Computed values

crystal; system; functional; remark; result
SiCl4 adsorbed on Ru/Si-terminated CsCl-type RuSi(110) precovered with 12.3 F per nm²; 0.97 nm² cell; rev-vdW-DF2; "this method missed its lab check on clean surfaces; the surface itself rearranges; the layer rearranges into a lower form than its reference; an adsorbed state may be short-lived; the layer has a lower arrangement that the search missed; may include a further rebuilding of the surface"; "adsorption energy ΔE_ads (exothermic negative) -0.34 eV; E_ads − E_ads(clean surface), positive if weaker 0.08 eV"
Sb diffusion in bulk fcc Rh; -; GGA-PBEsol; the same calculation in r2SCAN missed its lab check; activation energy for diffusion (including any defect formation energy) 3.70 eV
bare (101)-oriented anatase TiO2 substrate; ordered monolayer of the phosphonic acid C7H9O3P (R-PO(OH)2 → RPO3H* + H*, R = benzyl, H* on a surface anion), 2-molecule cell, 5.17 molecules/nm²; rev-vdW-DF2; "this kind of calculation missed its lab check; such tilts were far too large; protons moved, so the layer isn't quite the equation's product"; mean polar angle of the tail axes w.r.t. the surface normal 20.5 °
In-Ga-Zn oxide (amorphous, 2:1:2 metal atomic ratio); "O atom (of a hydroxyl; neighbours In at 2.10 Å (which has 5 O), In at 2.20 Å (6 O); H at 1.008 Å; 1.01 Å from the defect) at interstitial H (charge +1; as a hydroxyl; nearest metals Zn at 2.5 Å, In at 2.6 Å, In at 2.7 Å, Zn at 2.9 Å and In at 3.1 Å)"; LAK on r2SCAN geometries; "such values missed their lab check; a learned potential made the glass"; "¹⁷O QCC (C_Q) 6.35 MHz; η (EFG) 0.42"